{"formula": "ZrMo3N4", "sg": "Pm-3m", "case": "bands: pbesol", "xc": "PBEsol+Gutzwiller", "mass enhancement by the Gutzwiller approximation": 1.07, "electronic heat capacity coefficient γ by the Gutzwiller approximation, per formula unit [mJ/(mol K²)]": 12.4, "root-mean-square local moment along one axis by the Gutzwiller approximation, on the most magnetic site [μB]": 1.634}
{"formula": "hexagonal TiCrAs", "sg": "P-62m", "xc": "r²SCAN+Gutzwiller", "mass enhancement by the Gutzwiller approximation": 1.16, "root-mean-square local moment along one axis by the Gutzwiller approximation, on the most magnetic site [μB]": 1.846}
{"formula": "hexagonal Fe3GaGe2", "sg": "P6/mmm", "xc": "r²SCAN+Gutzwiller", "mass enhancement by the Gutzwiller approximation": 1.25, "electronic heat capacity coefficient γ by the Gutzwiller approximation, per formula unit [mJ/(mol K²)]": 49.5, "root-mean-square local moment along one axis by the Gutzwiller approximation, on the most magnetic site [μB]": 1.68}